- RhSi (space group Pnma), H migration by the interstitial mechanism: r2SCAN meta-GGA (remark: not checked against measurements) diffusion barrier along [010] without ZPE correction 0.43 eV, zero-point-corrected activation energy for migration in the [010] direction 0.43 eV
- TiSi (space group Pnma), N_i migration: RPBE on rescaled r²SCAN geometries (remark: not checked against measurements) diffusion barrier along [010] without ZPE correction 0.94 eV, Em along [010] (incl. r2SCAN ZPE) 0.94 eV
- IrSi (space group Pnma), H_i migration: RPBE on rescaled r²SCAN geometries (remark: not checked against measurements) diffusion barrier along [010] without ZPE correction 0.39 eV, Em along [010] (incl. r2SCAN ZPE) 0.41 eV
- Ni2Si (space group Pnma), O migration by the interstitial mechanism: RPBE on rescaled r²SCAN geometries (remark: not checked against measurements) diffusion barrier along [010] without ZPE correction 0.80 eV, Em along [010] (incl. r2SCAN ZPE) 0.80 eV